First-principles data

SrMgCu10 [Pmmm] by r2SCAN meta-GGA -> L* value 84, CIELAB a* (+ red, − green) 3, CIE b* 6, CIELAB chroma 7